At the vdW-DF-cx level, bulk Janus 3R-MoSeS shows a density of 6.12 g/cm³ and an energy above competing phases of 6 meV/atom.
At the DFT-r2SCAN level, TiVGeSi3 (P3_112, no. 151) shows a density of 5.18 g/cm³, an energy above competing phases of 90 meV/atom, a cohesive energy of 4.95 eV/atom and a states at Fermi level of 0.28 per eV per atom.
According to r2SCAN+rVV10, Li2Mg2GaAlN4 (P21) has a density of 3.61 g/cm³, an energy above competing phases of 36 meV/atom and a cohesive energy of 4.23 eV/atom.
At the DFT-r2SCAN level, Y3Ta2NbO12 (C2/c, no. 15) shows a density of 6.87 g/cm³, an energy above competing phases of 3 meV/atom and a cohesive energy of 7.35 eV/atom.